[r2SCAN+rVV10] a free-standing (001) film of 3 cation layers cut from polar orthorhombic (Pca21) Hf0.5Zr0.5O2, polar axis c, Hf and Zr in alternate planes, with 1 × (OH⁻ added on the positive face and H⁺ added on the negative face) per 26 Å² cell (remark: not checked against measurements; the bare film is only metastable; sensitive to the arrangement of H): ionisation potential shift relative to the clean slab (measured from the bulk valence band maximum, averaged over the two faces) = -0.41 eV
[HSE06 on r2SCAN+rVV10 geometries] a free-standing (101) film of 8 cation layers cut from polar orthorhombic (Pca21) ZrO2, polar axis c, with 3 × (O replaced by NH) on each face per 37 Å² cell (remark: not checked against measurements; the bare film is only metastable; it may have no barrier to the lower form; sensitive to the arrangement of H; only metastable): ionisation potential shift relative to the clean slab (measured from the bulk valence band maximum, averaged over the two faces) = -0.94 eV